Compound  System  Theory  Remark  Result
α-cristobalite SiO2(101) with 4.9 single silanols per nm²  band of the Al-O stretch of OH bonded to Al and Hf (mixed with the Hf-O stretch of OH bonded to Al and Hf; Hf-O stretch of OH bonded to Hf and Si; one mode per cell) at the reacting site after the step Hf-O-H* + AlMe3 → Hf-O-AlMe2* + CH4 (earlier: HfCl4 binds at O-H and loses Cl as HCl, then H2O replaces the grafted group's Cl with OH, releasing HCl (three times)), 1.6 nm² cell  PBEsol  not checked against measurements; the product may have lower forms; less sure, as it couples to atoms that were held; rough, from few k-points  IIR per cell (in-plane, x + y) 20 km/mol
Mo(110) (clean)  band of the Si-H stretch of SiH bonded to four Mo (one mode per cell) at the reacting site after the step SiH2* → SiH* + H* (earlier: SiH4 dissociates at its bond to H, then the fragment gives H to the face), in-plane cell area of 1.1 nm²  PBEsol  not checked against measurements; the product may have lower forms  integrated IR absorption intensity per cell, polarised along the surface normal 28 km/mol
bare Ru(0001)  band of the C-H stretch of CH3 bonded to N (the highest in wavenumber of 7 such; 2 modes per cell) at the reacting site after the step Ta(NMe2)5 → Ta(NMe2)4* + NMe2*, 1.0 nm² cell  PBEsol  not checked against measurements; another conformer than in r2SCAN+rVV10; the product may have lower forms  integrated IR absorption intensity per cell, polarised along the surface normal 1.0 km/mol
a-InGaZnO4 terminated by OH at an areal density of 6.9 nm⁻²  band of the Si-H stretch of SiH2 bonded to two O (the lower in wavenumber of 2 such; one mode per cell) at the reacting site after the step O-H* + O-SiH2(NEt2)* → (O)2SiH2* + HNEt2 (earlier: SiH2(NEt2)2 binds at O-H and loses NEt2 as HNEt2), in-plane cell area of 1.2 nm²  r2SCAN+rVV10  not checked against measurements; one small patch, and a learned potential made the glass; the product may have lower forms  integrated IR absorption intensity per cell, polarised along the surface normal 14 km/mol
otherwise H-covered Si(110)  band of the symmetric Ge-H stretch of GeH3 bonded to Ge (2 modes per cell) at the reacting site after the step Ge2H6(g) → GeH3* + GeH3* (at two bonded surface atoms (bare Ge and bare Ge)), 1.3 nm² cell  PBEsol  not checked against measurements; the product may have lower forms  integrated IR absorption intensity per cell, polarised along the surface normal 54 km/mol
GaN(10-10), with one NH2 on each top Ga and one H on each top N  band of the rock of NH2 bonded to Ga (the lower in wavenumber of 2 such; one mode per cell) at the reacting site after the step N-H* + HfCl4 → N-HfCl3* + HCl, 1.0 nm² cell  PBEsol  not checked against measurements; the product may have lower forms; rough, from few k-points  IIR per cell (in-plane, x + y) 99 km/mol
amorphous Si3N4 with surface NH2 (4.3 nm⁻²) and NH (4.3 nm⁻²)  band of the rock of CH3 bonded to N (the 3rd highest in wavenumber of 4 such; 3 modes per cell) at the reacting site after the step N-H* + Hf(NMe2)4 → N-Hf(NMe2)3* + HNMe2, in-plane cell area of 1.2 nm²  PBEsol  not checked against measurements; one small patch, and a learned potential made the glass; the product may have lower forms; rough, from few k-points  IIR per cell (in-plane, x + y) 21 km/mol
hydroxylated monoclinic HfO2(-111), with 2.3 terminal OH and 2.3 bridging OH per nm²  band of the bend of OH bonded to two Hf (the 3rd highest in wavenumber of 3 such; one mode per cell) at the reacting site before the step O-H* + HfCp2Cl2 → O-Hf(C5H5)2Cl* + HCl, 1.3 nm² cell  PBEsol  not checked against measurements; other bonds also changed, which the equation doesn't show; less sure, as it couples to atoms that were held  integrated IR absorption intensity per cell, polarised along the surface normal 41 km/mol
Al(111) (clean)  band of the skeletal bend at CH bonded to two C (mixed with the skeletal bend at CH bonded to Al and two C; the lower in wavenumber of 2 such; one mode per cell) at the reacting site after the step RuCp2 → Ru(C5H5)* + C5H5*, in-plane cell area of 1.1 nm²  rev-vdW-DF2  not checked against measurements; the product may have lower forms  integrated IR absorption intensity per cell, polarised along the surface normal 0.1 km/mol
hydroxylated α-Al2O3(0001) with a bridging OH density of 15.3 nm⁻²  band of the Hf-O stretch of OH bonded to Hf (mixed with the symmetric Al-O stretch of OH bonded to two Al and Hf; one mode per cell) at the reacting site after the step O-HfCl3* + H2O → O-HfCl2(OH)* + HCl (earlier: HfCl4 binds at O-H and loses Cl as HCl), in-plane cell area of 1.4 nm²  PBEsol  not checked against measurements; the product may have lower forms; less sure, as it couples to atoms that were held  integrated IR absorption intensity per cell, polarised along the surface normal 41 km/mol
(NH2 + H)/AlN(10-10) at full coverage (one NH2 atop each surface Al, one H atop each surface N)  band of the rock of CH3 bonded to N (mixed with the rock of CH3 bonded to C; the lower in wavenumber of 2 such; 4 modes per cell) at the reacting site after the step N-H* + Hf(NEtMe)4 → N-Hf(NEtMe)3* + HNEtMe, in-plane cell area of 0.9 nm²  PBEsol  not checked against measurements; the product may have lower forms; rough, from few k-points  IIR per cell (in-plane, x + y) 22 km/mol
(OH + H)/GaAs(110) at full coverage (one OH atop each surface Ga, one H atop each surface As)  band of the antisymmetric Si-C stretch of CH3 bonded to Si (mixed with the rock of CH3 bonded to Si; 2 modes per cell) at the reacting site after the step O-H* + SiMe3(NMe2) → O-SiMe3* + HNMe2, in-plane cell area of 1.4 nm²  rev-vdW-DF2  not checked against measurements; the product may have lower forms  integrated IR absorption intensity per cell, polarised along the surface normal 0.0 km/mol
Ir(111) (clean)  band of the umbrella of CH3 bonded to C (2 modes per cell) at the reacting site before the step ZnEt* → Zn* + Et* (earlier: ZnEt2 dissociates at its bond to Et), in-plane cell area of 1.0 nm²  PBEsol  not checked against measurements  integrated IR absorption intensity per cell, polarised along the surface normal 2.2 km/mol
bare anatase-TiO2(101)  band of the antisymmetric Mo-O stretch of O bonded to Mo and Ti (one mode per cell) at the reacting site after the step MoO2Cl* → MoO2* + Cl* (earlier: MoO2Cl2 dissociates at its bond to Cl), in-plane cell area of 1.2 nm²  PBEsol  not checked against measurements; the product may have lower forms  integrated IR absorption intensity per cell, polarised along the surface normal 1.1 km/mol
clean germanium (100) surface with p(2×2) dimer buckling  band of the antisymmetric C-H stretch of CH2 bonded to C and N (the higher in wavenumber of 2 such; 2 modes per cell) at the reacting site after the step Hf(NEtMe)4 → Hf(NEtMe)3* + NEtMe*, in-plane cell area of 1.3 nm²  PBEsol  not checked against measurements; another conformer than in r2SCAN+rVV10; the product may have lower forms  integrated IR absorption intensity per cell, polarised along the surface normal 3.6 km/mol
H-passivated Si0.5Ge0.5(100)-2×1 surface with one H atom per dimer atom  band of the antisymmetric deformation of CH3 bonded to N (the higher in wavenumber of 2 such; 3 modes per cell) at the reacting site after the step Si-H* + Hf(NEtMe)4 → Si-Hf(NEtMe)3* + HNEtMe, in-plane cell area of 1.2 nm²  r2SCAN+rVV10  not checked against measurements; one random arrangement of the alloy; the product may have lower forms  integrated IR absorption intensity per cell, polarised along the surface normal 7.5 km/mol